Calculated properties

| crystal | space group | system | functional | remark | surface energy [J/m2] |
|---|---|---|---|---|---|
| MgFe2O4 | P4122 | (210) surface | r2SCAN+U | - | 1.6 |
| BaNi intermetallic | R3̄m, #166 | (0001) surface | r2SCAN+rVV10 | - | 0.3 |
| mercury zinc telluride (Hg₂ZnTe₃) | Imm2, #44 | (130) surface | r2SCAN+rVV10 | - | 0.3 |
| AuSbN2 | I-42d | (111) surface | DFT-r2SCAN | perhaps lowered by a distortion | 0.3 |
| SrTeO₄ | Pbcn, #60 | (010) surface | DFT-r2SCAN | - | 0.7 |
| Bi4P3Te | Pm | (001) surface | DFT-r2SCAN | perhaps lowered by a distortion | 0.2 |
| Ca2Ga2Se2S3 | P1 | (2-12) surface | DFT-r2SCAN | perhaps lowered by a distortion | 0.4 |
| Ni7PdSi8 | P-1 | (02-1) surface, no spin | DFT-PBEsol | - | 1.9 |
| TlY(BO₃)₂ | R3̄, #148 | (011̄2) surface | DFT-r2SCAN | - | 1.0 |
| HfPtZn | Cmcm | (001) surface | DFT-PBEsol | - | 1.8 |
| Ca₂PdGa₃ intermetallic | Cm, #8 | (201̄) surface | DFT-r2SCAN | - | 0.7 |
| sodium copper oxide (Na₄CuO₃) | Cc, #9 | (111̄) surface | DFT-r2SCAN | perhaps lowered by a distortion | 0.6 |